{"compound": "CoSi2", "space_group": "I4/mcm", "method": "SevenNet-l3i5 (machine-learned potential)", "heat of formation [eV/atom]": -0.3, "expt.": "CoSi2 (Fm-3m): formation enthalpy -100 kJ/mol, or -0.36 eV/atom"}
{"compound": "CN2Ta3", "space_group": "Ima2", "method": "SevenNet-0 (machine-learned potential)", "heat of formation [eV/atom]": -0.7}
{"compound": "Ca4AsTe2Cl", "space_group": "I4/mmm", "method": "r2SCAN+D3(BJ)", "heat of formation [eV/atom]": -1.9}
{"compound": "Al6Sn5", "space_group": "R-3c", "method": "r2SCAN+rVV10", "heat of formation [eV/atom]": 0.1}
{"compound": "SrAgCuSi2", "space_group": "I-4m2", "method": "LDA", "heat of formation [eV/atom]": -0.4}
{"compound": "Ag4I5Na", "space_group": "I4/mmm", "method": "PBEsol", "heat of formation [eV/atom]": -0.5}
{"compound": "In2LaPdSi", "space_group": "Imm2", "method": "vdW-DF3-opt2", "heat of formation [eV/atom]": -0.5}
{"compound": "GeSc4Se2Te", "space_group": "P2/m", "method": "MACE-MPA-0 (machine-learned potential)", "heat of formation [eV/atom]": -1.3}
{"compound": "AlAsGaN", "space_group": "R3m", "method": "r²SCAN", "heat of formation [eV/atom]": -0.4}
{"compound": "BaSr3Te4", "space_group": "Pm-3m", "method": "MACE-MPA-0 (machine-learned potential)", "heat of formation [eV/atom]": -1.8}
{"compound": "Cd3Se4Zn", "space_group": "P-4m2", "method": "PBEsol", "heat of formation [eV/atom]": -0.6}
{"compound": "Ni2RuTi", "space_group": "P4/mmm", "method": "OFR2", "heat of formation [eV/atom]": -0.4}